Computed values

AlB3N4 [Pmm2]
functional: PBE+D3(BJ)
remark: doubtful
hole mass (harmonic mean over directions): 1.102 m_e